Calculated properties

a (11-21) grain boundary in Ru with S in hole 2 and its roomy atom taken out, in a 2-fold cell / PET-MAD (a learned potential) / ΔE_seg per defect -1.68 eV / grain-boundary energy γ_GB 0.259 J m⁻² / excess volume V_ex 0.336 angstrom